First-principles data

Q: What does rev-vdW-DF2 give for the band of the Si-O stretch of OH bonded to Si (mixed with the motion of the slab's own bonds; the lower in wavenumber of 2 such; one mode per cell) at the reacting site before the step O-H* + (O)2Hf(C5H5)(NMe2)* → (O)3Hf(C5H5)* + HNMe2 (earlier: HfCp(NMe2)3 binds at O-H and loses NMe2 as HNMe2, then the grafted group loses NMe2 as HNMe2 to another O-H) on amorphous SiO2 with 4.1 OH per nm² (1.5 nm² cell) (remark: not checked against measurements; one small patch, and a learned potential made the glass)?
A: The per-cell infrared absorption intensity for light polarized normal to the surface is 0.0 km/mol.